Calculated properties

Crystal & Symmetry & System & Theory & Remark & Substitution energy [eV] \\
\hline
ZnGeAs2 & P-4m2 & bismuth-on-germanium substitution (Bi_Ge), 1 in 8 & PBEsol & - & 0.92 \\
hexagonal Ga2S3 & - & germanium-on-sulfur substitution (Ge_S) (site 3 of 3), 1 in 18 & HSE06 & doubtful: it includes the strain energy of another functional's geometry & 2.15 \\
ilmenite ZnSnO3 & - & arsenic-on-tin substitution (As_Sn), 1 in 8 & PBEsol & - & 2.13 \\
CaLaCuSe2Te & Cmcm & arsenic-on-tellurium substitution (As_Te), 1 in 6 & r²SCAN & - & 1.37 \\
AuSb & Pnma & bismuth-on-antimony substitution (Bi_Sb), 1 in 16 & PBEsol & - & 0.04 \\
BiSbAs2 & R3m & Ge substituting for Sb, 1 in 7 & vdW-DF2 & - & 0.13 \\
La3BiSe2 & P-3m1 & tellurium-on-selenium substitution (Te_Se), 1 in 8 & r²SCAN & - & 0.85 \\
Zr5Te6 & P-3m1 & Hf substituting for Zr (site 4 of 4), 1 in 15 & r2SCAN+D3(BJ)-ATM & - & 0.52 \\
Ti2Pt3Cu3 & R32 & palladium-on-platinum substitution (Pd_Pt), 1 in 12 & PET-OMAD-S (machine-learned potential) & - & 0.42 \\
Pd4AgO8 & C2/m & fluorine-on-oxygen substitution (F_O) (site 2 of 3), 1 in 16 & r2SCAN+D3(BJ) & - & -1.34 \\
Mg2SiO4 & Cmc2_1 & calcium-on-magnesium substitution (Ca_Mg) (4-fold site), 1 in 12 & PBEsol & - & -0.43 \\
Mo3Cu4Al4 & Cm & silver-on-copper substitution (Ag_Cu) (site 4 of 4), 1 in 12 & PBEsol & - & 0.74 \\
Be3Zn3SeTe5 & P3m1 & antimony-on-tellurium substitution (Sb_Te) (site 5 of 5), 1 in 15 & HSE06 & doubtful: it includes the strain energy of another functional's geometry & 1.65 \\
Co2Al5 & P6_3/mmc & molybdenum-on-aluminum substitution (Mo_Al) (next to 6 Al and 6 Co), 1 in 20 & LDA & doubtful: it includes the strain energy of another functional's geometry & 1.60 \\
NbCrPt6 & P4/mmm & Mo substituting for Cr, 1 in 4 & PBEsol & - & 0.47 \\
Sr2MoO5 & C2/m & yttrium-on-strontium substitution (Y_Sr) (6-fold site), 1 in 8 & PBEsol & - & -0.86 \\
CaZn2TeO6 & R3 & F substituting for O (site 1 of 2), 1 in 24 & MS1 & doubtful: it includes the strain energy of another functional's geometry & -0.31 \\
La2Au3Ag & Fmmm & indium-on-gold substitution (In_Au) (site 1 of 2), 1 in 18 & SG4 & doubtful: it includes the strain energy of another functional's geometry & -0.07 \\
CsCl-type CoAl & - & gold-on-aluminum substitution (Au_Al), 1 in 16 & LDA & doubtful: it includes the strain energy of another functional's geometry & 2.32 \\
Ta3Ti2VC6 & P-1 & tungsten-on-tantalum substitution (W_Ta) (site 2 of 2), 1 in 6 & PET-OMAD-S (machine-learned potential) & - & 1.43 \\
Ti3Al & P63/mmc & W substituting for Ti, 1 in 18 & PBEsol & - & 0.44 \\
TiV5Sb2 & P-4m2 & Bi substituting for Sb, 1 in 8 & optB88-vdW & doubtful: it includes the strain energy of another functional's geometry & 1.30 \\
PbSnS2 & P2_1/c & aluminum-on-lead substitution (Al_Pb), 1 in 8 & SevenNet-l3i5 (machine-learned potential) & doubtful: it includes the strain energy of another functional's geometry & -0.48 \\
MoFeIr6 & P4/mmm & tungsten-on-molybdenum substitution (W_Mo), 1 in 4 & r²SCAN & not the ground state & -0.10 \\
CdInGaO4 & Cm & fluorine-on-oxygen substitution (F_O) (next to 2 Cd, 1 Ga and 1 In), 1 in 16 & PBEsol & - & -0.73 \\
Cr3Si-type Mo3Sn & - & manganese-on-molybdenum substitution (Mn_Mo), 1 in 24 & PBEsol & - & 0.57 \\
HfCoNiSi3 & R3m & gold-on-nickel substitution (Au_Ni), 1 in 4 & AM05 & doubtful: it includes the strain energy of another functional's geometry & 0.84 \\
2H-BaNiO3 & P6_3/mmc & tungsten-on-nickel substitution (W_Ni), 1 in 6 & HSE06 & doubtful: it includes the strain energy of another functional's geometry & -5.82 \\
Ta6VRu & I4/mmm & Fe substituting for Ru, 1 in 4 & HSE06 & - & 2.46 \\
MgSc2TaN4 & P2/m & W substituting for Ta, 1 in 4 & PBEsol & - & 1.98 \\
stannite-type Cu2CdGeTe4 & - & palladium-on-copper substitution (Pd_Cu), 1 in 8 & r²SCAN & - & 0.25 \\
NiSi2 & Fm-3m & tantalum-on-nickel substitution (Ta_Ni), 1 in 8 & r2SCAN+rVV10 & - & 3.14 \\